First-principles data

Calculations on gaseous WOCl4(py)⁻ (doublet, anion of: tetrachlorooxo(pyridine)tungsten) with ωB97X-D3(BJ) yield an energy of zero-point vibrations of 2.717 eV.